[DFT-LDA] CdBe4S2Se3 [R3m]: calculated E_gap = 1.93 eV
[B3PW91] ordered Si0.5Sn0.5 [#187], biaxially strained by +0.8% in the (0001) plane: calculated E_gap = 0.93 eV